| Formula | System | Functional | Remark | Electron barrier Φ$_{e}$ at the interface with negative bound polarization charge [eV] | Schottky barrier for electrons Φ$_{Bn}$ (P toward the contact) [eV] | p-type Schottky barrier with polarisation pointing away from the interface [eV] | Depth of the valence-band maximum below the electrode Fermi level (P toward the interface) [eV] |
|---|---|---|---|---|---|---|---|
| MFM capacitor at V = 0 (film: Pca21 Hf$_{0.5}$Zr$_{0.5}$O$_{2}$ (001), both electrodes: Mo (110)) | 8 cation planes thick, ordered alloy, bcc Mo strained to fit the film, abrupt single-domain model, polarization counted from cubic fluorite, with Sr in place of all the outermost cations and 1 O removed for each outermost cation at its top interface, polarized toward the top interface | HSE06 band edges on the r²SCAN+rVV10 line-up | this method missed its lab check; the film became distorted at an interface | 2.36 | 2.97 | 3.44 | 2.82 |